Computed values

Q: What does DFT (LDA) give for triclinic Al$_2$GaInP$_4$ in P1, triclinic?
A: The volume is 21.0 Å³/atom.